DFT results

crystal	functional	remark	0 K thermochemical threshold energy [eV]
gas-phase dissociative ionization e⁻ + FeCpH → FeH + Cp⁺ + 2 e⁻	PBE0-D3(BJ)//ωB97X-D3(BJ)	not checked against measurements	11.93